According to r²SCAN, tetragonal WO3 (space group P4/ncc) has a ΔE (vs. P-421m phase) of -0.13 meV atom⁻¹.